Calculated properties

- BInNP in P3m1, P = 7.5 GPa: r2SCAN meta-GGA lowest zone-center optical phonon frequency (negative if imaginary) 131.2 cm⁻¹
- BiIn2S2Sb in Cm, [010] axis strained uniaxially by -2%: HSE06+D3(BJ) lowest zone-center optical phonon frequency (negative if imaginary) 46.41 cm⁻¹
- Co2Ge2In in P-3m1: PET-OMat-S (machine-learned potential) lowest zone-center optical phonon frequency (negative if imaginary) 80.37 cm⁻¹
- CdGeLi2S2Se2 in C2: DFT (PBEsol) lowest zone-center optical phonon frequency (negative if imaginary) 60.96 cm⁻¹, average high-frequency dielectric constant 5.885, directionally averaged long-wavelength refractive index 2.426